Calculated properties

Task: estimate the HSE06 result for LiLaCl$_{4}$ (space group I4$_{1}$/a, #88).
Answer: calculated bandgap 6.21 eV

Task: estimate the r2SCAN result for CuAu-ordered GaAlAs$_{2}$.
Answer: ∂E$_{g}$/∂p 44.1 meV/GPa, calculated derivative of the band gap with respect to ln V -3.27 eV, calculated rate of change of the minimum vertical gap with the natural logarithm of volume -5.69 eV and bulk modulus (K) 74.2 GPa

Q: What does r2SCAN shifted to the HSE06 gap give for Rb$_{2}$HgZnF$_{6}$ (space group Fm$\bar{3}$m, #225)?
A: The long-wavelength limit of the optical refractive index n$_{∞}$ is 1.57, the optical dielectric constant is 2.47, the refractive index at 589 nm is 1.59, the reciprocal dispersive power is 47, the E$_{onset}$ (direct absorption, α = 1/μm) is 5.10 eV and the calculated energy difference ΔE (absorption onset minus band gap) is 1.36 eV.

Task: estimate the r2SCAN result for Ag$_{2}$BiScSe$_{4}$ (space group P2/m, #10).
Answer: effective mass of electrons 0.21 mₑ

Task: estimate the r2SCAN+U result for La$_{2}$MgFeO$_{6}$ (space group C2/m, #12).
Answer: bulk elastic modulus 150 GPa

Task: estimate the r2SCAN result for Hf$_{2}$MnAg (space group P4/mmm, #123).
Answer: V/N 17.6 Å³/atom

Task: estimate the r2SCAN result for TaCoRu$_{2}$ (space group P4/mmm, #123).
Answer: λ at the reflectance dip 650 nm and minimum reflectance of the dip 58 %

Q: What does r2SCAN+rVV10 give for Ba$_{4}$RhI$_{4}$ (space group C2/m, #12)?
A: The average Bader volume of Ba is 30.3 Å3, the average Bader volume of Rh is 43.4 Å3 and the average Bader volume of I is 55.6 Å3.